Calculated properties

r2SCAN+rVV10 predicts that methoxo(methyl)bis(methylcyclopentadienyl)hafnium adsorbed on a full inhibitor layer of butanethiol (bound by BuSH → C4H9S* + ½ H2; 6.1 per nm²) on clean Cu(111) (in-plane cell area 1.48 nm²) has a shortest distance from the molecule's H to an inhibitor's H of 2.32 Å, a height of the precursor's Hf above the undisturbed layer's top heavy atom of 4.4 Å and a net Bader charge of the adsorbed molecule of 0.00 e.